Computed values

Task: estimate the DSH result for a substitutional As impurity at the S site in Zn5SSe3Te [R3m] (1 out of 4).
Answer: computed energy gap between occupied and unoccupied states 0.000 eV

Q: What does r²SCAN+rVV10 give for the neutral Ba vacancy (13-fold site) in Ba4Ni [Fdd2] (cell size N_atoms = 30)?
A: The mean density of states in a window of roughly ±0.4 eV centred on EF is 0.967 states/eV per atom.